CsNa3TiO4 (No. 2); r²SCAN; formation energy: -2.29 eV/atom
Sc2CoNi3 (P63/mmc); r²SCAN; formation energy: -0.39 eV/atom
VNi4Pd (No. 216); r²SCAN; formation energy: -0.09 eV/atom
Mg4PdAg3 (No. 123); r²SCAN; CIELAB lightness L*: 87; CIELAB a*: 1; CIELAB b*: -2; CIELAB chroma: 3
K4LaNp3S8 (No. 166); r2SCAN+rVV10; electron effective mass in the ab plane: 0.47 mₑ; electron effective mass along c: 0.80 mₑ
PmTbIn2Te4 (No. 10); r2SCAN+rVV10; CIELAB lightness L*: 70; CIELAB a*: 0.00; CIELAB b*: -9; CIELAB chroma: 9
KCu6Cl12 (R-3); r2SCAN+rVV10; m(Cu): 0.51 μB
MoNi3Pt2 (No. 12); r²SCAN; J_s: 0.17 T; spin polarization at the Fermi level: -25 %
BaCuAgSb2 (No. 129); r2SCAN+rVV10; real part of the dielectric function at 633 nm: 9.4; imaginary dielectric function ε_2(633 nm): 8.7
C8H14O12Zn (No. 2); HSE06; calculated bandgap: 4.38 eV
MgCr2F12 (No. 2); r2SCAN+U+rVV10; number of 3d electrons per chromium atom in filled states: 3.6; normalized first moment of the occupied Cr 3d projected density of states about the VBM: -4.57 eV; number of 2p electrons per fluorine atom in filled states: 5.5; normalized first moment of the occupied F 2p projected density of states about the VBM: -3.08 eV
RuB2 (Pmmn); r²SCAN; real part of the dielectric function at 633 nm: 5.1; imaginary dielectric function ε_2(633 nm): 19